[r2SCAN+rVV10] a free-standing (011) film of 8 cation layers cut from polar orthorhombic (Pca21) HfO2, polar axis c, with 1 H2O taken up on each face per 37 Å² cell (remark: not checked against measurements): mean bond length in cation layer 1 (counted from the polarization's positive face) = 2.084 Å, mean bond length in cation layer 2 (counted from the polarization's positive face) = 2.138 Å, mean bond length in cation layer 3 (counted from the polarization's positive face) = 2.110 Å, mean bond length in cation layer 4 (counted from the polarization's positive face) = 2.118 Å, mean bond length in cation layer 5 (counted from the polarization's positive face) = 2.114 Å, mean bond length in cation layer 6 (counted from the polarization's positive face) = 2.119 Å